{"formula": "Na2CuTaS4", "sg": "I-42m, #121", "xc": "HSE06", "calculated least direct gap [eV]": 2.82}
{"formula": "KAlBr4", "sg": "I41/a", "xc": "HSE06", "calculated least direct gap [eV]": 5.24}